Formula  Space group  Case  Theory  Remark  Result
In-Ga-Zn oxide (amorphous, 1:4:1 metal atomic ratio)  -  O atom (bonded to 3 Ga; 2.83 Å from the defect) at an O vacancy (charge +2; the missing O was bonded to 1 In, 1 Ga and 1 Zn; nearest metals Ga at 2.0 Å, Zn at 2.3 Å, In at 2.8 Å, Ga at 3.1 Å and Zn at 3.1 Å)  r²SCAN  such values missed their lab check; a learned potential made the glass; includes a lasting rearrangement of the glass  ¹⁷O QCC (C_Q) 5.47 MHz; electric-field-gradient (EFG) asymmetry η 0.03
alpha-aluminium oxide  R-3c, rhombohedral  Ti in an interstitial position  DD-RSH-CAM  a lower state may be missing; less sure for a partly filled d or f shell; the host's gap may be too wide; this method missed its lab check  (2−/0) defect level above the top of the valence band 9.09 eV; (2−/0) defect level below the bottom of the conduction band 0.90 eV
MgCp2 adsorbed on bare monoclinic HfO2(-111)  -  coverage 0.76 per nm², intact  RPBE-D3//r²SCAN+rVV10  not checked against measurements; partly dissociated, with a bond stretched by over 18%  E_slab+ads − E_slab − E_ads,free -1.97 eV
the reaction AlHF* → AlF* + H* on Pt(111)  -  -  harmonic transition-state theory on optB88-vdW//rev-vdW-DF2  the same calculation in rev-vdW-DF2 missed its lab check on barriers; the saddle is mainly another motion than the bond's breaking  log10 of the forward rate constant in s⁻¹ at 200 °C 11.8; log10 of the forward rate constant in s⁻¹ at 300 °C 12.0; log10 of the forward rate constant in s⁻¹ at 400 °C 12.1; log10 of the reverse rate constant in s⁻¹ at 300 °C, per site at unit coverages 1.0
normal spinel magnesium aluminum oxide  -  Pt in an interstitial position  HSE06  a lower state may be missing; the guest may have taken a host atom's site; a further charge may be stable; this method missed its lab check  most positive thermodynamically stable charge state 4 e; lower end of the stable charge-state range -2 e
amorphous In-Ga oxide (In:Ga = 2:1)  -  O atom (bonded to 1 In and 2 Ga at 1.86 to 2.26 Å), defect-free, quenched sample 7  HSE06 on r²SCAN geometries  such values missed their lab check; a learned potential made the glass  ¹⁷O QCC (C_Q) -3.92 MHz
wurtzite gallium(III) nitride  P63mc, hexagonal  complex formed by an Al atom occupying a Ga lattice site and a Li atom occupying a Ga lattice site, charge 0, spin 1, about C1 symmetry, nucleus: Ga with 4 N at 1.93 to 1.95 Å, 1.95 Å from the atom with the most spin, the lower in isotropic coupling's size of 2 such  PBEsol on HSE06 geometries  -  ⁶⁹Ga quadrupolar coupling constant CQ 10.1 MHz; site spin magnetisation (Voronoi-cell integration) -0.001 electrons
the transition state of the gas-phase oxidative addition Ir(CH2CHCH2)(CO)3 + N2H4 → Ir(CH2CHCH2)(NH2)2(CO)3  -  singlet path  ωB97X-D3(BJ)  -  magnitude of the imaginary wavenumber 679 1/cm; Hirshfeld charge of the first reactant fragment -0.09 e; absolute net spin population of the first-reactant fragment 0.23
an O vacancy near the interface of amorphous Al2O3 on amorphous SiO2  -  0.9 Å into the amorphous SiO2 from interface 1, total charge 0, reaction: Si-Si + a free H atom → Si• + H-Si, or a bridge of H  r²SCAN  one path at one site in one model; not checked against measurements  transition-state energy referenced to the bare neutral site and an isolated H atom -0.06 eV; final-state total energy relative to the neutral site and atomic H in vacuum -0.46 eV
CoSi2(111) without adsorbates, its outer trilayer consisting of one Co plane between two Si planes  -  Cl atom (in Cl5W; bonded to W; Cl-W 2.37 Å) of reacted WCl6 (split into Cl5W (on Co and Si) and Cl (on Si)), surface concentration Γ = 0.91 nm⁻²  PBEsol ΔSCF on r²SCAN+rVV10 geometries  not checked against measurements; other products may be lower; a charge-transfer final state, so the main line may lie higher  BE(Cl 2p3/2) + Φ(adsorbate-free surface) − BE(Cl 2p3/2, Cl bonded to W in WCl6 gas) -3.05 eV
amorphous In-Zn oxide (In:Zn = 2:1)  -  O atom (bonded to 2 In and 2 Zn; 3.30 Å from the defect) at an O vacancy holding one H (charge +1; as H on metal; the missing O was bonded to 3 In; nearest metals In at 2.1 Å, In at 2.2 Å, In at 2.5 Å, Zn at 3.1 Å and Zn at 3.1 Å)  r²SCAN  such values missed their lab check; a learned potential made the glass  ¹⁷O QCC (C_Q) -2.33 MHz; electric-field-gradient (EFG) asymmetry η 0.46
θ-TaN(0001), with a full layer of NH in the places of the next N  -  reaction N-Ta(NtBu)(NEt2)2* + H → N-Ta(NtBu)(NEt2)(NEtCHMe)* + H2 (hydrogen abstraction by a radical; following N-H* + Ta(NtBu)(NEt2)3 → N-Ta(NtBu)(NEt2)2* + HNEt2; the grafted Ta is bonded to one N of the surface), surface supercell of 0.89 nm²  r²SCAN+rVV10  not checked against measurements; its electronic state is in doubt; no saddle was found; the path ends above the lowest product, and the step's own rise may be far lower  overall energy barrier including desorption (largest rise from any state to a later one) 0.05 eV
aqueous conversion of [Zr(C5H7O2)2(H2O)4]²⁺ (square antiprismatic, singlet, ligand bound by 4 carbonyl O) to [Zr(C5H7O2)2(H2O)3]²⁺ (capped trigonal prismatic, singlet, ligand bound by 4 carbonyl O)  -  balanced by liquid water; ligand, in any protonation state: acetylacetonate  PBE0-D3(BJ)/SMD//B3LYP-D4 with no outer waters  not checked against measurements  Gibbs energy change under standard-state conditions at 25 °C 4.2 kJ mol⁻¹
the aqueous reaction HF + SiF3(SiF3) → SiHF3 + SiF4  -  undissociated molecules at 1 mol/L in pure water, no explicit solvent  DLPNO-CCSD(T)/CBS//B3LYP-D4 plus ωB97M-V/SMD solvation  checked against only a few measurements; the continuum hydrates HF too weakly  reaction Gibbs energy ΔrG at 25 °C -169.9 kJ mol⁻¹
wurtzite aluminium nitride  P63mc, hexagonal  complex formed by a Ge atom occupying an Al lattice site and a Zr atom occupying an Al lattice site, charge +1, spin 1/2, about Cs symmetry, nucleus: Zr with 5 N at 2.04 to 2.71 Å, part of the defect and with the most spin  DD-PBE0 on HSE06 geometries  this charge is never the stable one  site spin magnetisation (Voronoi-cell integration) 0.602 electrons
intermediate in the aqueous oxidation of the Ge-Ge bond of Ge(OH)3-GeH3 (a cluster model of germanium) by H2O2 with NH3  -  3 further explicit waters, etchant at 1 mol/L, its parts already together, multistep oxidation; at this point: adduct  B3LYP-D4/C-PCM  -  length of the Ge–Ge bond to the leaving group 2.448 Å
hafnon (hafnium orthosilicate)  -  Ti atom occupying a Hf lattice site, total magnetic moment 0 μB for q = 0 and 1 μB for q = -1  HSE06  such values missed their lab check  full width at half maximum of the emission band at 0 K for electron capture at charge 0 0.59 eV; luminescence band width at 0 K for capture of a hole by the defect with charge -1 0.57 eV
In-Ga-Zn oxide (amorphous, 2:1:3 metal atomic ratio)  -  O atom (bonded to 1 In and 2 Zn; 3.77 Å from the defect) at an O vacancy (charge +2; the missing O was bonded to 1 Ga and 2 Zn; nearest metals Zn at 2.0 Å, Ga at 2.4 Å, Zn at 2.7 Å, Zn at 2.8 Å and Ga at 3.3 Å)  LAK on r²SCAN geometries  such values missed their lab check; a learned potential made the glass; includes a lasting rearrangement of the glass  ¹⁷O QCC (C_Q) 3.95 MHz
In-Ga-Zn oxide (amorphous, 3:2:1 metal atomic ratio)  -  O atom (bonded to 4 In; 3.15 Å from the defect) at an O vacancy holding one H (charge +1; as H on metal; the missing O was bonded to 3 In; nearest metals In at 2.0 Å, In at 2.5 Å, In at 3.2 Å, In at 3.3 Å and Ga at 3.5 Å)  r²SCAN  not checked against measurements; a learned potential made the glass; without the cell's charged background, about 0.2 eV higher per unit of positive charge; with the core hole its sign may differ  O 1s binding energy shift in the initial-state approximation, relative to the O mean in the pristine film -0.15 eV; initial-state O 1s core-level binding energy shift relative to the same atom in the defect-free structure 0.06 eV
the gas-phase protolysis SnCl2 + CH3C(O)OH → Sn(CH3C(O)O)Cl + HCl  -  -  transition-state theory with Eckart tunneling on r²SCAN-D4//ωB97X-D3(BJ)  the same calculation in ωB97M-V missed its lab check on rates  log₁₀ of the rate coefficient in cm³ molecule⁻¹ s⁻¹ at 100 °C in the high-pressure limit -13.8; log₁₀ of the rate coefficient in cm³ molecule⁻¹ s⁻¹ at 200 °C in the high-pressure limit -14.0; log₁₀ of the rate coefficient in cm³ molecule⁻¹ s⁻¹ at 300 °C in the high-pressure limit -14.0; log₁₀ of the rate coefficient in cm³ molecule⁻¹ s⁻¹ at 400 °C in the high-pressure limit -14.1
Ni(CO)4 surface species on a NiAl(100) slab with aluminum termination  -  -  RPBE//rev-vdW-DF2  the same calculation in rev-vdW-DF2 missed its lab check; some starts fell apart, so it may be short-lived  chemisorption or physisorption energy (negative if bound) -0.58 eV; E_f (vs. Ni(s), CH4(g), H2O(g), H2(g)) 7.64 eV
Ge–O scission in Ge(OH)3-OH(aq) by F⁻(aq)  -  microsolvated by 3 extra waters, 1 mol/L etchant, associative route  DLPNO-CCSD(T)/CBS//B3LYP-D4 plus ωB97M-V/SMD solvation  this method missed its lab check  ΔG of the adduct intermediate with respect to the separate reactants at 25 °C 21.5 kJ mol⁻¹; Gibbs free energy of TS2 (Ge–O bond cleavage with 2 H transfers) relative to the separated reactants at 25 °C 77.6 kJ mol⁻¹; free energy of the product complex with respect to the isolated reactants at 25 °C 43.6 kJ mol⁻¹
W(110), with half a layer of O in threefold hollows (2×1)  -  band of the W-O stretch of O bonded to Hf and three W (the 3rd highest in wavenumber of 3 such; one mode per cell) at the reacting site after the step HfCl4 → HfCl3* + Cl*, 1.1 nm² cell  PBEsol  the product may have lower forms  mean bond length ⟨r⟩ of the stretching bonds 2.261 Å
interstitial O in amorphous In-Ga-Zn oxide (In:Ga:Zn = 2:1:2)  -  at a site where it rests at charge 0 as a peroxide ion, with O bonded to Zn at 1.94 Å, Zn at 1.95 Å, and O bonded to Ga at 1.90 Å, Zn at 2.10 Å, Fermi level at the conduction band minimum, against ½O2  DD-PBE0  a learned potential made the glass; not checked against measurements, and a related check on crystals missed; one site in one model; includes a lasting rearrangement of the glass  E_f (q = -2) -1.42 eV